Computed values

According to HSE06 on r2SCAN geometries, a Zn atom (bonded to 4 O; 3.30 Å from the defect) at interstitial H (charge +1; as a hydroxyl; nearest metals In at 2.5 Å, Zn at 2.5 Å, Zn at 2.5 Å, Ga at 2.9 Å and In at 3.2 Å) in In-Ga-Zn oxide (amorphous, 1:1:2 metal atomic ratio) (remark: such values missed their lab check; a learned potential made the glass) has a QCC C_Q for Zn-67 of 28.6 MHz. At the r²SCAN level, a Zn atom (bonded to 4 O; 3.79 Å from the defect) at an O vacancy (charge +2; the missing O was bonded to 4 Zn; nearest metals Zn at 2.0 Å, Zn at 2.4 Å, Zn at 2.4 Å, Zn at 2.5 Å and Zn at 3.2 Å) in amorphous indium-zinc oxide (1:5 In:Zn) (remark: such values missed their lab check; a learned potential made the glass; includes a lasting rearrangement of the glass) shows a QCC C_Q for Zn-67 of 16.7 MHz and an EFG tensor asymmetry of 0.49.